Formula  Space group  Case  Functional  Remark  ΔHf [eV/atom]  observed
Rh₂Ni₄In₇Sn  Pm  -  DFT (PBEsol)  -  -0.09  -
AgHSe  Cc  -  PET-OMAD-S (machine-learned potential)  -  -0.02  -
Ti₅S₄Se₆  Cm  Cm atomic arrangement with 47% mixed pairs  vdW-DF-C09  doubtful: it includes the strain energy of another functional's geometry  -1.42  -
HfZr3Ti3Tl  P3m1  -  PET-OMAD-S (machine-learned potential)  -  0.01  -
Ag2ZnSiSSe3  Cc  -  DFT (r2SCAN)  -  -0.48  -
Sr₂PbO₂S₂  C2/m  -  MACE-MPA-0 (machine-learned potential)  -  -1.77  -
TiWNiSi3  Amm2  -  hybrid DFT (HSE06)  doubtful: it includes the strain energy of another functional's geometry  -0.33  -
CaO2  I41/amd  -  DFT (LDA)  -  -1.46  CaO2 (tetragonal, I4/mmm): formation enthalpy -156.4 kcal/mol, or -2.261 eV/atom (298 K)
Hf₆PtSn  P3  -  DFT (r2SCAN)  -  -0.44  -
TCNE (C₆N₄)  P2₁/c  -  DFT (LDA)  doubtful: it includes the strain energy of another functional's geometry  0.67  -
InGaAs2  Imma  -  DFT (r2SCAN)  -  -0.07  -
SrCuSb  P4/nmm  -  DFT (LDA)  -  -0.67  -
Na2ZnSiTe4  I-4  -  DFT (PBEsol)  -  -0.45  -
InGaMgO₄  R3m  -  DFT (LDA)  -  -2.22  -
PbBF₅  Pmn2₁  -  WC  -  -2.74  -
C8H24Cl2AgN4O8  P-1  -  r2SCAN+rVV10  -  -0.20  -
Zr₅SSe₅Te₄  P3m1  -  r2SCAN+D3(BJ)  -  -1.39  -
Cu2In3Bi2  C2/m  -  hybrid DFT (HSE06)  -  0.05  -
V2Al  I4/mmm  -  OFR2  -  -0.21  -
tristrontium dibismuthide (Sr₃Bi₂)  R3̄c  -  DFT (LDA)  doubtful: it includes the strain energy of another functional's geometry  -0.86  -
CoNi₃  I4/mmm  -  MACE-MPA-0 (machine-learned potential)  -  0.00  -
Mg2Ge3  C2/m  -  TM  doubtful: it includes the strain energy of another functional's geometry  -0.03  -
HfTi₂Fe₃Co₃Ga₃  Imm2  -  DFT (r2SCAN)  -  -0.33  -
Sn₂HgSeTe₂  I4/mmm  -  DFT (PBEsol)  -  -0.22  -
W₃Mo₄  Fmm2  -  MACE-MPA-0 (machine-learned potential)  -  0.00  -
Ag₂Fe₂TiSe₆  P3̄1m  -  MACE-MPA-0 (machine-learned potential)  doubtful: it relaxed to a cell whose proportions differ from the given one's by over 8%  -0.34  -
Ba₃In₂P₄  C2/c  -  DFT (PBEsol)  -  -0.83  -
In₂SnN  P6₃/mmc  -  DFT (LDA)  doubtful: it includes the strain energy of another functional's geometry  0.12  -
CdSnN2  I-42d  -  vdW-DF-C09  -  -0.05  -
MnRu₅Sn₆  C2/m  -  SevenNet-l3i5 (machine-learned potential)  -  -0.13  -
PbSi₆C₃Ge₄  R3m  -  vdW-DF2  doubtful: it includes the strain energy of another functional's geometry  0.48  -
TaTiW₂Mo₂  I4/mmm  -  PET-OMat-S (machine-learned potential)  -  -0.12  -